Formula  Space group  Theory  Result  lab value
Nb6Cr5Mn  Immm, No. 71  DFT (r2SCAN)  saturation magnetic polarisation Js 0.24 T; P(EF) -60 %  -
PuP2O7  Pa-3, No. 205  DFT (r2SCAN)  saturation magnetic polarisation Js 0.27 T  -
AgPdF6  Cc, No. 9  DFT (r2SCAN)  saturation magnetic polarisation Js 0.11 T  -
Lu2Ni17  P63/mmc, No. 194  DFT (r2SCAN)  saturation magnetic polarisation Js 0.46 T; P(EF) -68 %  saturation moment per atom 0.263 μB (possible nickel contamination, not corrected)
Ti4VN4  I4/m, No. 87  DFT (r2SCAN)  saturation magnetic polarisation Js 0.17 T; P(EF) -36 %  -
Sc6PtZn3  P21/m  DFT (r2SCAN)  saturation magnetic polarisation Js 0.049 T; P(EF) 2 %  -
CeUN2H  P4/nmm, No. 129  DFT (r2SCAN)  saturation magnetic polarisation Js 0.47 T; P(EF) 87 %  -
BiMnSe3  P21/m, No. 11  r2SCAN+rVV10  saturation magnetic polarisation Js 0.37 T; P(EF) 100 %  -
NaFe2F6  P42nm, No. 102  r2SCAN+U  saturation magnetic polarisation Js 0.10 T  -
ordered MnCo2Ga0.75Al0.25  R-3m, No. 166  DFT (r2SCAN)  saturation magnetic polarisation Js 0.00 T; P(EF) 5 %  -
Sr8GaAl2  C2/m  DFT (r2SCAN)  saturation magnetic polarisation Js 0.026 T; P(EF) 91 %  -
ZrCo2Pd  P4/mmm, No. 123  DFT (r2SCAN)  saturation magnetic polarisation Js 0.37 T; P(EF) -87 %  -